Calculated properties

AlP (F-43m) at a substitutional Ge doping level of 3.8×10²⁰ cm⁻³ (P-site dopant fraction x = 1.56%), ordered doping, neutral 3m-symmetry centers, lattice parameters constrained to those of the undoped r2SCAN crystal by r²SCAN (remark: not checked against measurements; another form is close in energy, and other methods may prefer it) => mean nearest-neighbor distance of Ge 2.462 Å, shortest nearest-neighbor distance of Ge 2.423 Å, longest nearest-neighbor distance of Ge 2.578 Å, displacement of Ge from the lattice site 0.11 Å, magnetic moment per dopant 1 μB, mean nearest-neighbor distance of the replaced atom in the undoped host 2.372 Å